Computed values

| Formula | Space group | Case | Functional | Remark | Result |
|---|---|---|---|---|---|
| cubic NbO | Pm-3m | Pt-on-Nb substitution, site fraction 1/12 | r²SCAN | - | a-axis length 4.252 Å; mean distance between the dopant and its 4 nearest neighbours 2.453 Å; atomic volume change ΔΩ/Ω_0 2.457 % |
| orthorhombic In6AsSb5 | Amm2 | - | PBEsol | - | a-axis length 17.17 Å; b 5.957 Å; cell parameter along the c axis 6.185 Å; ρ 7.206 g/cc; average nearest-neighbor distance ⟨d_NN⟩ 2.918 Å; shortest nearest-neighbor distance 2.797 Å |
| orthorhombic Sr2Pt3ZnGe4 | C222 | Sn-on-Ge substitution (site 3 of 3), site fraction 1/12 | r²SCAN | - | a-axis length 6.287 Å; b 6.229 Å; cell parameter along the c axis 10.24 Å; mean distance between the dopant and its 5 nearest neighbours 2.779 Å; atomic volume change ΔΩ/Ω_0 1.536 % |
| β-GaTe | - | Sc-on-Ga substitution, site fraction 1/16 | r²SCAN+rVV10 | - | a-axis length 4.089 Å; cell parameter along the c axis 17.06 Å; mean distance between the dopant and its 4 nearest neighbours 2.740 Å; atomic volume change ΔΩ/Ω_0 1.463 % |
| hexagonal MoNiAs | P-62m | Ge-on-As substitution (3-fold site), site fraction 1/9 | r²SCAN | - | a-axis length 5.971 Å; cell parameter along the c axis 3.893 Å; mean distance between the dopant and its 3 nearest neighbours 2.310 Å; atomic volume change ΔΩ/Ω_0 -0.012 % |
| monoclinic Si4C | C2 | B-on-C substitution, site fraction 1/8 | r²SCAN | - | a-axis length 11.03 Å; b 5.026 Å; cell parameter along the c axis 7.867 Å; mean distance between the dopant and its 4 nearest neighbours 2.019 Å; atomic volume change ΔΩ/Ω_0 0.982 % |
| tetragonal Fe6CoSi | P4/mmm | Al-on-Si substitution, site fraction 1/4 | PBEsol | - | a-axis length 3.945 Å; cell parameter along the c axis 5.590 Å; mean distance between the dopant and its 8 nearest neighbours 2.452 Å; atomic volume change ΔΩ/Ω_0 0.872 % |
| tetragonal Hf3ZrRh2 | P4mm | Ti-on-Hf substitution (next to 5 Hf, 4 Rh and 4 Zr), site fraction 1/12 | r²SCAN | - | a-axis length 3.247 Å; cell parameter along the c axis 10.56 Å; mean distance between the dopant and its 13 nearest neighbours 3.033 Å; atomic volume change ΔΩ/Ω_0 -1.069 % |
| tetragonal Hf2NbPd9 | P4/mmm | Zr-on-Hf substitution, site fraction 1/4 | r²SCAN | - | a-axis length 3.967 Å; cell parameter along the c axis 11.95 Å; mean distance between the dopant and its 12 nearest neighbours 2.819 Å; atomic volume change ΔΩ/Ω_0 0.212 % |
| Mg2Ir2Si | P4/mbm | - | r²SCAN | - | a-axis length 6.103 Å; cell parameter along the c axis 4.357 Å; ρ 9.437 g/cc; average nearest-neighbor distance ⟨d_NN⟩ 2.480 Å; shortest nearest-neighbor distance 2.327 Å |
| Hf3S4Se2 | - | vanadium-on-Hf substitution in a sheet, site fraction 1/12 | r²SCAN | - | a-axis length 6.351 Å; thickness t measured between outermost atomic centres 3.036 Å; mean distance between the dopant and its 6 nearest neighbours 2.474 Å; relative change in area per atom -1.322 % |
| monoclinic Ag2BrCl3 | Pm | - | r²SCAN+D3(BJ) | - | a-axis length 6.659 Å; b 3.606 Å; cell parameter along the c axis 6.773 Å; ρ 4.515 g/cc; average nearest-neighbor distance ⟨d_NN⟩ 2.486 Å; mean separation ⟨d⟩ between silver and its 4 closest neighbors 2.494 Å |
| chalcopyrite ZnSiAs2 | I-42d | Fe substituting for Si, 1 in 8 | r²SCAN | - | a-axis length 5.592 Å; cell parameter along the c axis 11.01 Å; mean distance between the dopant and its 4 nearest neighbours 2.393 Å; atomic volume change ΔΩ/Ω_0 0.214 % |
| monoclinic Rb3As2 | C2/c | - | r²SCAN | - | a-axis length 9.076 Å; b 9.284 Å; cell parameter along the c axis 9.118 Å; ρ 3.644 g/cc; average nearest-neighbor distance ⟨d_NN⟩ 3.085 Å; lattice angle β of the conventional cell 105.5 degrees |
| orthorhombic Cs2Ag2HfSe4 | C222 | Nb-on-Hf substitution, site fraction 1/4 | r²SCAN | - | a-axis length 6.334 Å; b 14.49 Å; cell parameter along the c axis 6.306 Å; mean distance between the dopant and its 4 nearest neighbours 2.493 Å; atomic volume change ΔΩ/Ω_0 -0.218 % |
| monoclinic Mg2RhAl4Ge2 | C2/m | - | PBEsol | - | a-axis length 5.736 Å; b 5.730 Å; cell parameter along the c axis 10.14 Å |
| full-Heusler MnFe2Si | - | Cr-on-Fe substitution, site fraction 1/16 | PBEsol | doubtful | a-axis length 5.526 Å; mean distance between the dopant and its 8 nearest neighbours 2.400 Å; atomic volume change ΔΩ/Ω_0 0.370 % |
| tetragonal CuIn3P2S2 | P-4m2 | Ga-on-In substitution (next to 2 P and 2 S), site fraction 1/12 | r²SCAN | - | a-axis length 4.061 Å; cell parameter along the c axis 11.20 Å; mean distance between the dopant and its 4 nearest neighbours 2.363 Å; atomic volume change ΔΩ/Ω_0 -1.554 % |
| trigonal Mg3La3PdAu2 | P31m | - | r²SCAN | - | a-axis length 7.899 Å; cell parameter along the c axis 4.174 Å |
| orthorhombic Mg2AgGa8 | Cmmm | Sn-on-Ga substitution (site 3 of 3), site fraction 1/24 | r²SCAN | - | a-axis length 5.806 Å; b 5.838 Å; cell parameter along the c axis 12.06 Å; mean distance between the dopant and its 10 nearest neighbours 2.994 Å; atomic volume change ΔΩ/Ω_0 1.790 % |
| CrMn2Pt | P4/mmm | Cu substituting for Mn, 12.5% Cu | PBEsol | doubtful | a-axis length 3.797 Å; cell parameter along the c axis 3.559 Å; mean distance between the dopant and its 12 nearest neighbours 2.626 Å; atomic volume change ΔΩ/Ω_0 3.999 % |
| L12 PtNi3 | - | Cu-on-Pt substitution, site fraction 1/8 | r²SCAN | - | a-axis length 3.612 Å; mean distance between the dopant and its 12 nearest neighbours 2.527 Å; atomic volume change ΔΩ/Ω_0 -0.975 % |
| orthorhombic Sc3As2Se | Immm | - | r²SCAN | - | a-axis length 3.866 Å; b 5.464 Å; cell parameter along the c axis 11.62 Å; ρ 4.920 g/cc; average nearest-neighbor distance ⟨d_NN⟩ 2.703 Å; shortest nearest-neighbor distance 2.691 Å |
| tetragonal Ru2PtGa4 | I4/mmm | - | r²SCAN | - | a-axis length 5.941 Å; cell parameter along the c axis 6.031 Å |